Simulation summary

Within r²SCAN+rVV10, the etch step *PtF3 + *F → PtF4(g) (the Pt is an adatom, and takes F from the terrace) on Pt(111) with a terrace F coverage of 0.9 nm⁻² (surface unit cell of 1.07 nm²) (remark: not checked against measurements; its electronic state is in doubt; the open-shell product is less sure) is found to have a ΔE_rxn including desorption of the products of 3.12 eV and an energy change on desorption of the gaseous product of 3.23 eV.
a wurtzite-structured Al₀.₈₆Sc₀.₁₄N(0001) thin film with ruthenium (0001) top and bottom electrodes shorted together (hcp ruthenium contacts strained to fit a film 8 cation layers thick, ordered alloy with the less common cation in zigzag chains, sharp interfaces, single polarization domain) was studied in TASK on r²SCAN+rVV10 geometries (remark: not checked against measurements), where its through-thickness electric field in the film (positive along P, negative against it) equals 2.0 MV/cm.
Within transition-state theory on rev-vdW-DF2//r²SCAN+rVV10, the reaction Si2H6(g) → Si2H5* + H* (dissociative adsorption; Si2H5 goes to the Ga atom and H to the Si atom) at the two atoms of one dimer (bare Si and bare Ga) on 2×1 reconstruction of the clean Si(001) surface (surface cell area 2.36 nm²) (remark: r2SCAN+rVV10 missed its lab check on barriers; one fragment hasn't reached its own site) is found to have a base-10 logarithm of the per-site rate (s⁻¹, per free site) of barrier crossing from the gas at 1 Torr and 400 °C of 2.5, a base-10 logarithm of the per-site rate (s⁻¹, per free site) of barrier crossing from the gas at 1 Torr and 600 °C of 2.5, a base-10 logarithm of the per-site rate (s⁻¹, per free site) of barrier crossing from the gas at 1 Torr and 800 °C of 2.5, a base-10 logarithm of the per-site rate (s⁻¹, per free site) of barrier crossing from the gas at 1 Torr and 1000 °C of 2.5, a log10[k(400 °C)/s⁻¹], starting from the adsorbed state of 9.0 and a log10[k(600 °C)/s⁻¹], starting from the adsorbed state of 9.7.
Within hybrid DFT (HSE06), a Si atom (bonded to 1 O at 1.70 Å and 2 Si at 2.42 to 2.43 Å; 0.0 Å from the defect's centre; 0.1 Å into the Si from the Si/SiO2 interface at the channel's lower face) at a Si dangling bond (backed by two Si and one O) (charge -1; 0.1 Å into the Si from the Si/SiO2 interface at the channel's lower face) in a stack of HfO₂/SiO₂/Si(001) (remark: one small model of the interface) is found to have a q_IAO(Si) in the ground state of 0.20 e.